Computed values

Q: What does r²SCAN+rVV10 give for the band of the rock of CH3 bonded to Si (the highest in wavenumber of 3 such; 3 modes per cell) at the reacting site after the step SiMe3(NMe2) → SiMe3* + NMe2* on bare α-quartz SiO₂(0001), closed by siloxane bridges (1.4 nm² surface cell) (remark: such values missed their lab check in r2SCAN+rVV10; the product may have lower forms)?
A: The position of the band's lowest-lying mode in the harmonic approximation is 853 cm-1, the maximum harmonic wavenumber among the band's modes is 876 cm-1, the harmonic IR band position for out-of-plane polarization is 875 cm-1 and the ω_harm (E ∥ surface) is 856 cm-1.